Compound; System; Functional; Remark; Result
4H-SiC(0001) with one H on each top Si atom; recoil ejection of H from the surface, outermost H atom with 1 H-Si bond to the surface, recoil along the outward surface normal, 0.98 nm² cell, 0 K; r2SCAN molecular dynamics; not checked against measurements; "outward kinetic energy of escaped hydrogen (estimated, 4.075 eV recoil) 0.10 eV; outward kinetic energy of escaped hydrogen (estimated, 5.812 eV recoil) 1.85 eV"
pristine W(110) after an uptake of 14.2 H atoms nm⁻²; recoil ejection of H from the surface, 0.85 nm² slab at 0 K, outermost H launched along the outward normal, 3 bonds to substrate W; r2SCAN molecular dynamics; not checked against measurements; "outward kinetic energy of escaped hydrogen (estimated, 3.294 eV recoil) 0.08 eV; outward kinetic energy of escaped hydrogen (estimated, 4.682 eV recoil) 1.51 eV"